First-principles data

r2SCAN+U gives monoclinic ZnNi4O5 (space group C2/m) (300 K) a 100 × F_cubic/F_harmonic at classical thermal displacements of 17, a percentage contribution of four-phonon processes to the scattering of heat-carrying phonons of 8 and a Wigner coherence term as a percentage of total κL of 3.

r2SCAN+rVV10 predicts that tetragonal AgGa5Se8 (space group P-42m) (600 K) has a median heat-carrier speed in the most thermally conductive direction of 1.2 km/s and a median τph (heat carriers, highest-κ direction) of 5.2 ps.

r2SCAN + spin-orbit coupling predicts that p-type carriers in monoclinic CaAl4O7 (space group C2/c) has a Seebeck coefficient (1e+18 cm⁻³ doping, 300 K) of 676 μV/K, a Seebeck coefficient (1e+19 cm⁻³ doping, 300 K) of 478 μV/K, a Seebeck coefficient (1e+20 cm⁻³ doping, 300 K) of 280 μV/K and a Seebeck coefficient (1e+21 cm⁻³ doping, 300 K) of 77 μV/K.

r2SCAN+rVV10 gives rhombohedral K2IBr (space group R-3m) (remark: without LO-TO splitting) a top zone-centre optical mode of 142 1/cm.

r2SCAN + spin-orbit coupling gives electron carriers in monoclinic RbSbO2 (space group C2/c) a maximum PF/τ at 300 K of 4.6 ×10¹⁰ W/(m K² s), a maximum PF/τ at 600 K of 12 ×10¹⁰ W/(m K² s) and a maximum PF/τ at 900 K of 22 ×10¹⁰ W/(m K² s).

HSE06 + spin-orbit coupling gives holes in cubic SrHfO3 (space group Pm-3m) a maximum PF/τ at 300 K of 33 ×10¹⁰ W/(m K² s), a maximum PF/τ at 600 K of 69 ×10¹⁰ W/(m K² s) and a maximum PF/τ at 900 K of 99 ×10¹⁰ W/(m K² s).

r2SCAN meta-GGA gives hexagonal CaRh6As4 (space group P-6m2) an energy below which phonons contribute half of the electrical resistivity at 77 K of 13 meV.

r2SCAN+rVV10 predicts that triclinic S4I2O15 (space group P1) has a vibrational contribution to the free energy at 50 K of 91 meV atom⁻¹, a vibrational contribution to the free energy at 100 K of 89 meV atom⁻¹, a vibrational contribution to the free energy at 200 K of 78 meV atom⁻¹, a vibrational contribution to the free energy at 298 K of 61 meV atom⁻¹, a vibrational contribution to the free energy at 600 K of -23 meV atom⁻¹ and a vibrational contribution to the free energy at 1000 K of -185 meV atom⁻¹.

r2SCAN meta-GGA predicts that tetragonal Ag2MgSnS4 (space group P-42m) (300 K) has a median mean free path of heat carriers of 6.9 nm, a thermal-conductivity-weighted median phonon group velocity of 1.9 km/s and a median τph (heat carriers) of 3.5 ps.

r2SCAN+rVV10 and r2SCAN predicts that orthorhombic BaAg2GeSe4 (space group I222) has an average LO phonon energy of 16 meV.

r2SCAN + spin-orbit coupling predicts that p-type carriers in orthorhombic BaAl2Si2 (space group Pnma) (remark: The undoped crystal's own electrons and holes change the coefficient by 10 μV/K or more up to 10²⁰ per cm³ at 300 K, up to 10²⁰ at 600 K and up to 10²¹ at 900 K, and the second set's often at heavier doping and lower temperature too. Those values, of which some even have their sign reversed, hang on the overlap, and on giving electrons and holes the same relaxation time. r2SCAN can close a real gap. HSE06 gives these bands no gap) has a Seebeck coefficient (1e+18 cm⁻³ doping, 600 K) of -9 μV/K, a Seebeck coefficient (1e+19 cm⁻³ doping, 600 K) of -7 μV/K, a Seebeck coefficient (1e+20 cm⁻³ doping, 600 K) of 7 μV/K and a Seebeck coefficient (1e+21 cm⁻³ doping, 600 K) of 53 μV/K.

r2SCAN meta-GGA predicts that monoclinic GeIrSe (space group P21) has a vibrational contribution to the free energy at 50 K of 34 meV atom⁻¹, a vibrational contribution to the free energy at 100 K of 32 meV atom⁻¹, a vibrational contribution to the free energy at 200 K of 16 meV atom⁻¹, a vibrational contribution to the free energy at 298 K of -10 meV atom⁻¹, a vibrational contribution to the free energy at 600 K of -134 meV atom⁻¹ and a vibrational contribution to the free energy at 1000 K of -357 meV atom⁻¹.

HSE06 + spin-orbit coupling gives electron carriers in monoclinic K4SiO4 (space group P21/c) a Seebeck coefficient (1e+18 cm⁻³ doping, 900 K) of -545 μV/K, a Seebeck coefficient (1e+19 cm⁻³ doping, 900 K) of -349 μV/K and a Seebeck coefficient (1e+20 cm⁻³ doping, 900 K) of -165 μV/K.

r2SCAN meta-GGA predicts that orthorhombic La2CuInS5 (space group Pnma) (300 K) has an intragrain lattice thermal conductivity along a for a grain size of 100 nm of 0.82 W/(m·K), a κL along b in a single 100 nm grain of 1.5 W/(m·K) and a lattice contribution to the thermal conductivity along c within one grain of size 100 nm of 0.75 W/(m·K).

r2SCAN + spin-orbit coupling predicts that orthorhombic Ag3NbSe2S2 (space group Cmm2) has an intrinsic Seebeck coefficient at 900 K with DOS scattering of 697 μV/K.

r2SCAN meta-GGA gives tetragonal MgAs2 (space group I4122) (remark: signs depend on the cell's orientation) a linear electrooptic coefficient r41 (ionic term) of -0.43 pm/V.